reaction Al(CH3)(Cp)* → Al(Cp)* + CH3* on Al/Ir-terminated IrAl(110)
functional: RPBE//rev-vdW-DF2
energy barrier for the surface reaction from the adsorbed initial state: 1.64 eV

HF-treated amorphous Al₂O₃ (bare before treatment, 9.9 HF/nm² adsorbed), 1.11 nm² slab cell
functional: HSE06//r²SCAN+rVV10
remark: a rebuilt layer, which a real surface needn't reach; one patch of a glass that a learned potential made; the slab may be too thin
vacuum-referenced VBM of the slab's upper half: -8.44 eV
LUMO level of the upper half of the slab relative to vacuum: -1.85 eV

substrate-free HfO₂ film 5 cation layers thick, cut parallel to the (211) plane of the antipolar Pbca crystal, Miller indices referred to a 10.0 × 5.2 × 5.0 Å cell, 4 H₂O adsorbed per 89 Å² surface cell on each side
functional: r²SCAN+rVV10
remark: not checked against measurements; sensitive to the arrangement of H
absolute value of the vacuum-level discontinuity across the film: 0.21 eV
ionisation potential shift relative to the clean slab (measured from the bulk valence band maximum, averaged over the two faces): -0.94 eV

reaction AlH2(dmap)* → AlH2* + dmap* on Al-terminated θ-CuAl2(001), dmap: 1-dimethylamino-2-propoxide
functional: rev-vdW-DF2
remark: DFT didn't follow the whole path
length of the breaking Al-O bond in the transition state: 2.69 Å
magnitude of the imaginary frequency at the transition state in the rigid-slab approximation: 148 cm-1
zero-point energy correction to the forward activation energy: -0.06 eV

orthorhombic Si₂CN₄ (space group Aea2), phosphorus-on-carbon substitution
functional: HSE06
remark: the host's gap may be too narrow; this method missed its lab check
ε(+/0) − Ev: 1.32 eV
Ec − ε(+/0): 4.49 eV
ε(0/−) − Ev: 2.23 eV
Ec − ε(0/−): 3.58 eV

gaseous AlF3(CO)⁺, doublet, in loosely held pieces, cation of: carbonyltrifluoroaluminium
functional: ωB97X-D3(BJ)
remark: DFT may falsely share the charge between the ion's pieces
Hirshfeld charge of the aluminum atom: 1.02 e
least positive Hirshfeld partial charge among the fluorine atoms: -0.24 e
maximum F partial atomic charge (Hirshfeld): -0.02 e
Hirshfeld spin density on Al: 0.02
lowest Hirshfeld spin population among the fluorine atoms: 0.00
highest Hirshfeld spin population among the fluorine atoms: 0.27

the aqueous cleavage of the Si-N bond of Si(NH2)(OH)2-N(SiH3)2 (a cluster model of silicon nitride) by HF2⁻, 3 further explicit waters, etchant at 1 mol/L, associative path
functional: r²SCAN-D4/SMD//B3LYP-D4
remark: this method missed its lab check
fourth transition-state free energy with respect to infinitely separated reactants (silicon–nitrogen bond cleavage, 25 °C): 25.4 kJ/mol
free energy of the product complex with respect to the isolated reactants at 25 °C: -58.9 kJ/mol

SiH2N(CH3)2 adsorbed on Si-terminated NbSi2(10-12)
functional: rev-vdW-DF2
q_ads (Bader): -0.43 e
Δφ on adsorption at 1.53 nm² per adsorbate: -0.59 eV
highest unscaled harmonic adsorbate frequency ω_max: 3036 cm-1

diamond cubic Si (space group Fd-3m), Fe on Si's site, charge -1, 1 unpaired electron, no free-carrier scattering, 1e20 defects/cm³
functional: HSE06 (partly with r²SCAN force constants) + T-matrix and Boltzmann transport
remark: the same calculation in r2SCAN missed its lab check on dopants that give free carriers; leaves out scattering by the defect's spin or reorientation; rough, as its electronic state depends on the k-points
phononic thermal conductivity kph at 200 K: 57.3 W m-1 K-1
phononic thermal conductivity kph at 400 K: 39.0 W m-1 K-1
phononic thermal conductivity kph at 600 K: 30.1 W m-1 K-1

Ir(111) with one fcc-bound O atom per four top-layer Ir atoms (2×2 periodicity), Si atom (in C3H9Si; bonded to 3 C, and to O of the surface) of reacted SiHMe3 (split into C3H9Si (on O) and H (on O)), adsorption density 0.98 nm⁻²
functional: PBEsol ΔSCF on r²SCAN+rVV10 geometries
remark: not checked against measurements; other products may be lower
core-level Si 2p3/2 binding-energy shift (relative to Si bonded to H and 3 C in gaseous SiHMe3, after adding the adsorbate-free surface's work function): 0.46 eV

amorphous oxide with a metal composition of In:Ga:Zn = 2:2:1, O atom (bonded to 2 In and 1 Ga; 3.55 Å from the defect) at interstitial H (charge -1; as a hydroxyl; nearest metals Zn at 2.5 Å, In at 2.6 Å, In at 2.6 Å, Zn at 2.9 Å and Ga at 3.0 Å)
functional: r2SCAN
remark: not checked against measurements; a learned potential made the glass; metals trap two of the electrons, and in HSE06 such forms are almost never as stable as charge +1; includes a lasting rearrangement of the glass; without the cell's charged background, about 0.2 eV higher per unit of positive charge; with the core hole its sign may differ
initial-state O 1s binding energy relative to the average for oxygen in the defect-free film: -0.38 eV
initial-state O 1s core-level binding energy shift relative to the same atom in the defect-free structure: -0.12 eV

amorphous Si3N4 with 4.3 F and 4.3 NH per nm², band of the antisymmetric Si-N stretch of NH bonded to two Si (mixed with the bend of NH bonded to two Si; one mode per cell), 1.2 nm² per periodic cell
functional: PBEsol
remark: such values missed their lab check in r2SCAN+rVV10; one small patch, and a learned potential made the glass
harmonic frequency: 934 cm-1

rutile SnO2 (space group P42/mnm), interstitial Pd
functional: r²SCAN with HSE06 band edges
remark: a lower state may be missing; less sure for a partly filled d or f shell; the host's gap may be too narrow
ε(2+/+) − Ev: 2.36 eV
Ec − ε(2+/+): 0.49 eV

inward hopping of F at the Al (111) facet, 2.0 F nm⁻², initial state: lowest-energy site ≤ 2.15 Å deep, final state: lowest-energy site 2.15–4.3 Å deep
functional: rev-vdW-DF2 + harmonic transition-state theory
remark: not checked against measurements
log₁₀ rate constant (s⁻¹) at 200 °C: 5.1
log₁₀ rate constant (s⁻¹) at 300 °C: 6.4
log₁₀ rate constant (s⁻¹) at 400 °C: 7.3

neutral Tc atom interacting with a neutral Ta atom in vacuum, lowest state found, impact parameter b = 0, vs. Ecm
functional: scalar-relativistic MP2
remark: not checked against measurements; lacks spin-orbit coupling, which matters here; less sure, as one determinant describes the pair poorly; far from CCSD(T), as second order isn't enough
classical turning point at 1 eV: 1.543 Å
classical turning point at 3 eV: 1.521 Å
classical turning point at 10 eV: 1.453 Å
classical turning point at 30 eV: 1.329 Å

interstitial hydrogen in amorphous indium gallium oxide (In:Ga = 1:5), q = 0, hydroxyl with O–Ga = 1.86 Å and O–In = 2.14 Å, next O at 2.52 Å from H
functional: r2SCAN
remark: a learned potential made the glass
r(O–H): 0.994 Å
Bader net charge on hydrogen: 0.50 e